Simulation summary

rev-vdW-DF2 predicts that Fe_5 cluster supported on a MoSe2 monolayer (most stable structure located, not reacted with the substrate) (remark: the same calculation in r2SCAN+rVV10 missed its lab check; rests on an intact structure that is metastable against reacting with the surface; a cluster changed between flat and heaped in this method; the flat form isn't level) has an energy to detach one atom as an isolated adatom of 1.34 eV and an energy to split into adsorbed clusters of 3 and 2 atoms of 2.61 eV.